Crystal	Symmetry	Method	Result
orthorhombic ordered AgGe0.5Si0.5Se2	Fmm2	PBEsol	lowest optical phonon at the zone centre (negative if imaginary) 31.44 cm⁻¹
orthorhombic Li3SbSe2Te2	Cmm2	r2SCAN	lowest optical phonon at the zone centre (negative if imaginary) 43.99 cm⁻¹
monoclinic Ta5Au	C2/m	HSE06	lowest optical phonon at the zone centre (negative if imaginary) 94.23 cm⁻¹
rhombohedral Ga2Al2As3Bi	R3m	PBEsol	lowest optical phonon at the zone centre (negative if imaginary) 32.87 cm⁻¹; mean lattice thermal conductivity at 300 K 10.74 W/(m K); lattice thermal conductivity across the c axis at 300 K 14.13 W/(m K); mean lattice thermal conductivity at 300 K with a single isotope of each element 10.81 W/(m K)
Y3HfN4	Cmmm	PET-OMat-S (machine-learned potential)	lowest optical phonon at the zone centre (negative if imaginary) 103.7 cm⁻¹
NaLiZrSe3	C2/m	HSE06	lowest optical phonon at the zone centre (negative if imaginary) 65.30 cm⁻¹
triclinic CaMg3P2N6	P1	PET-OMat-S (machine-learned potential)	lowest optical phonon at the zone centre (negative if imaginary) 190.0 cm⁻¹
tetragonal La2PdCu	P4/mmm	PET-OMat-S (machine-learned potential)	lowest optical phonon at the zone centre (negative if imaginary) 41.09 cm⁻¹